Computed values

Compound	Space group	Case	Functional	Result
CuSeO<sub>4</sub>·5H<sub>2</sub>O	P-1	(01-1) surface, terminated by H (out of SeH), with OH (out of O<sub>2</sub>H), O (out of OH), H, H (out of OH), O (out of O<sub>2</sub>H), OH, Se (out of SeH) and H beneath	r²SCAN+rVV10	filled surface states above valence top 0.31 eV; empty surface states below conduction bottom 0.19 eV; tensile surface stress averaged over directions 0.0 N/m
CrF<sub>7</sub>Rb<sub>3</sub>	P4/mbm	(110) surface, terminated by half a plane of Rb<sub>2</sub>F<sub>2</sub>, with Rb beneath	r²SCAN+U	filled surface states above valence top 0.16 eV; empty surface states below conduction bottom 0.14 eV; tensile surface stress averaged over directions 0.0 N/m
Ba<sub>2</sub>O<sub>2</sub>RuSe<sub>2</sub>	C2/m	(111) surface, O-terminated, with Se beneath	r²SCAN	filled surface states above valence top 0.15 eV; tensile surface stress averaged over directions 0.6 N/m
rhombohedral AlF<sub>6</sub>K<sub>2</sub>Li	-	(11-20) surface, terminated by 2 F, with K<sub>2</sub>LiAlF<sub>2</sub> beneath	r²SCAN	filled surface states above valence top 0.56 eV; empty surface states below conduction bottom 0.83 eV; tensile surface stress averaged over directions 0.0 N/m
O<sub>10</sub>P<sub>2</sub>SrV<sub>2</sub>	Fdd2	(010) surface, V-terminated, with 2 O beneath	r²SCAN+U	filled surface states above valence top 0.49 eV; tensile surface stress averaged over directions -0.8 N/m
Ga<sub>2</sub>GeSe	I-42d	(101) surface, terminated by half a plane of Ga, with Se beneath	r²SCAN	filled surface states above valence top 0.28 eV; tensile surface stress averaged over directions 1.7 N/m
Ba4Mn3O10	Cmce	(010) surface, ending in BaO over Mn	r²SCAN+U	filled surface states above valence top 0.11 eV; tensile surface stress averaged over directions 0.9 N/m
F<sub>2</sub>Mg<sub>5</sub>O<sub>8</sub>Si<sub>2</sub>	P2<sub>1</sub>/c	(10-2) surface, Mg-terminated, with F and O beneath	r²SCAN	filled surface states above valence top 0.26 eV; empty surface states below conduction bottom 1.28 eV; tensile surface stress averaged over directions -1.8 N/m
CuLa<sub>3</sub>S<sub>7</sub>Si	P6<sub>3</sub>	(11-20) surface, La-terminated, with LaS beneath	r²SCAN	filled surface states above valence top 0.56 eV; empty surface states below conduction bottom 0.28 eV; tensile surface stress averaged over directions 0.3 N/m
IrPSb	P2<sub>1</sub>/c	(010) surface, P-terminated, with Sb beneath	r²SCAN	filled surface states above valence top 0.43 eV; empty surface states below conduction bottom 0.34 eV; tensile surface stress averaged over directions 0.3 N/m
nickel molybdate	Cmcm	(110) surface, O-terminated, with Mo and 3 O beneath	r²SCAN+U	filled surface states above valence top 0.77 eV; tensile surface stress averaged over directions 0.3 N/m
CoF<sub>6</sub>Pt	R-3	(0001) surface, terminated by half a plane of Co, with 3 F beneath	r²SCAN+U	filled surface states above valence top 0.90 eV; tensile surface stress averaged over directions -1.3 N/m
Nb<sub>2</sub>O<sub>8</sub>Sr<sub>3</sub>	R-3m	(01-12) surface, O-terminated, with SrO beneath	r²SCAN	filled surface states above valence top 0.26 eV; empty surface states below conduction bottom 0.37 eV; tensile surface stress averaged over directions 1.6 N/m
CaGe<sub>2</sub>MgO<sub>6</sub>	C2/c	(010) surface, terminated by 2 O, with Ca beneath	r²SCAN	filled surface states above valence top 0.49 eV; tensile surface stress averaged over directions 0.9 N/m
AgVOF4	P21/c	(100) surface, ending in F (out of VF) over 2 F, V (out of VF) and AgO	r²SCAN	filled surface states above valence top 0.17 eV; tensile surface stress averaged over directions 0.4 N/m
pyrochlore Mn<sub>2</sub>O<sub>7</sub>Sc<sub>2</sub>	-	(110) surface, terminated by half a plane of O, with half a plane of MnSc, half a plane of O and MnScO<sub>3</sub> beneath	r²SCAN+U	filled surface states above valence top 0.45 eV; empty surface states below conduction bottom 0.33 eV; tensile surface stress averaged over directions 2.1 N/m